Computed values

WPF [P-6m2], at 3 GPa
functional: r2SCAN+rVV10
DOS near E_F (about ±0.2 eV): 0.827 states/eV per atom

Mo-Cr-Co compound MoCr6Co [P-6m2]
functional: DFT-PBE
DOS near E_F (about ±0.2 eV): 1.673 states/eV per atom

hafnium molybdenum nitride HfMoN2 [P-3m1]
functional: DFT-r2SCAN
remark: doubtful
DOS near E_F (about ±0.2 eV): 0.281 states/eV per atom

CrP [P63/mmc]
functional: DFT-r2SCAN
remark: doubtful: the run may have ended in a false, metastable or unconverged electronic or spin state
DOS near E_F (about ±0.2 eV): 0.522 states/eV per atom
Fermi velocity averaged over the Fermi surface: 3.926 10⁵ m/s

niobium titanium oxide NbTiO4 [Cmmm]
functional: DFT-PBEsol
DOS near E_F (about ±0.2 eV): 0.573 states/eV per atom

Ru-Ag-Cu-In compound RuAgCuIn [Pmmm]
functional: AM05
DOS near E_F (about ±0.2 eV): 0.736 states/eV per atom
Fermi velocity averaged over the Fermi surface: 3.346 10⁵ m/s

dhcp Co [P63/mmc]
functional: DFT-PBE
DOS near E_F (about ±0.2 eV): 0.926 states/eV per atom
Fermi velocity averaged over the Fermi surface: 3.243 10⁵ m/s
spin polarization P close to the Fermi level: -67.00 %
maximum spin magnetic moment on a single atom: 1.667 Bohr magnetons
measured: Co (phase not stated): ordered moment = 1.71 μB (for Co, spin moment, 3d plus 4s, neutron diffraction)

yttrium cobalt germanide YCo2Ge2 [I4/mmm]
functional: DFT (LDA)
DOS near E_F (about ±0.2 eV): 0.669 states/eV per atom

Au-Ag-Pd-In compound Au2Ag3Pd3In2 [Pm], Pm configuration, 67% heteroatomic pairs
functional: DFT-PBE
DOS near E_F (about ±0.2 eV): 0.305 states/eV per atom

Al3BSb4 [Pmm2], P = 1.5 GPa
functional: DFT-r2SCAN
DOS near E_F (about ±0.2 eV): 0.258 states/eV per atom

ordered Si2.5Ge0.5C2 [P3m1]
functional: GFN1-xTB (tight binding)
DOS near E_F (about ±0.2 eV): 0.188 states/eV per atom

Br3Cl3K2Mo [R3m]
functional: DFT-PBEsol
DOS near E_F (about ±0.2 eV): 0.619 states/eV per atom
spin polarization P close to the Fermi level: 100 %
maximum spin magnetic moment on a single atom: 1.597 Bohr magnetons

titanium monoaluminide [P-6m2], biaxially strained by -1% in the (0001) plane
functional: LAK
DOS near E_F (about ±0.2 eV): 1.100 states/eV per atom
Fermi velocity averaged over the Fermi surface: 3.286 10⁵ m/s
ΔE vs. the undeformed cell: 2.321 meV atom⁻¹
mean in-plane stress (negative in compression): -2.304 GPa

AsGaSb2N4 [Pm], on the lattice of AsGaAl2N4
functional: DFT-PBEsol
DOS near E_F (about ±0.2 eV): 0.288 states/eV per atom

GeHgNP [P-6m2], constrained to the HgSiNP lattice
functional: DFT (LDA)
DOS near E_F (about ±0.2 eV): 0.932 states/eV per atom

ordered PdGe0.5Si0.5 [P2_1/m], constrained to the Ni2GeSi lattice
functional: DFT-PBE
DOS near E_F (about ±0.2 eV): 0.198 states/eV per atom

iron cobalt boride FeCoB2 [Pmn2_1]
functional: DFT-PBE
DOS near E_F (about ±0.2 eV): 0.603 states/eV per atom
spin polarization P close to the Fermi level: -66.27 %
maximum spin magnetic moment on a single atom: 1.254 Bohr magnetons

GaP3Sb2 [I-4m2], constrained to the GaAl2P3 lattice
functional: DFT-PBEsol
DOS near E_F (about ±0.2 eV): 0.581 states/eV per atom

ordered Hf0.4Ti0.6N [C2/m], biaxially strained by +2% in the (001) plane, cell otherwise fixed
functional: SCAN
DOS near E_F (about ±0.2 eV): 0.419 states/eV per atom

NaGa4 [I4/mmm], +1% uniaxial strain along [001]
functional: DFT (LDA)
DOS near E_F (about ±0.2 eV): 0.189 states/eV per atom
ΔE vs. the undeformed cell: 0.659 meV atom⁻¹
uniaxial normal stress (compression negative): 1.257 GPa

theta-Al2Cu
functional: DFT-PBE
DOS near E_F (about ±0.2 eV): 0.346 states/eV per atom

Pd-Au compound PdAu [R-3m], biaxially strained by -1.5% in the (10-10) plane
functional: DFT-PBEsol
DOS near E_F (about ±0.2 eV): 0.658 states/eV per atom
Fermi velocity averaged over the Fermi surface: 5.031 10⁵ m/s
ΔE vs. the undeformed cell: 5.718 meV atom⁻¹
mean in-plane stress (negative in compression): -3.824 GPa

ReSSe [P-6m2]
functional: optB88-vdW
DOS near E_F (about ±0.2 eV): 1.013 states/eV per atom

MoSi2-type AlAu2
functional: WC
DOS near E_F (about ±0.2 eV): 0.235 states/eV per atom
Fermi velocity averaged over the Fermi surface: 11.69 10⁵ m/s